Calculated properties

Task: estimate the PET-OMat-S (machine-learned potential) result for Ir3Co8Ni3 [No. 156].
Answer: K_0 202 GPa